Simulation summary

r2SCANh run on Na4In4As3P (P1, No. 1) (remark: doubtful: it includes the strain energy of another functional's geometry) finished: alloy formation enthalpy from the C2/m parent compounds NaInP and NaInAs = 1.028 meV/atom